1. Cs2TiCl6 (Fm-3m), at 2 GPa: DFT-PBE mean electron mass 2.58 electron masses
2. ordered Si2.5Ge0.5N4 (Cc, monoclinic), biaxially strained by +2% in the (001) plane: DFT-PBEsol mean electron mass 0.48 electron masses
3. ordered Zr0.25Ti0.75O2 (C222, orthorhombic): DFT-PBE mean electron mass 0.69 electron masses
4. In2GaAlN4 (indium gallium aluminum nitride) (P3m1, trigonal): DFT-PBE mean electron mass 0.09 electron masses
5. AuCu2I3 (gold copper iodide) (P3m1, trigonal), +2.4% strain along the [11-20] axis, no transverse cell relaxation: PBE+D3(BJ) (remark: doubtful: the differences between the cells may be largely numerical noise or rounding) mean electron mass 0.11 electron masses
6. In2GaAlO6 (indium gallium aluminum oxide) (Cm, monoclinic), uniaxially strained by -1% along [010]: DFT-PBE mean electron mass 0.22 electron masses
7. AlBP2 (P3m1, trigonal), biaxially strained by +2% in the (0001) plane: SCAN mean electron mass 0.40 electron masses
8. BN (F-43m): revPBE mean electron mass 0.39 electron masses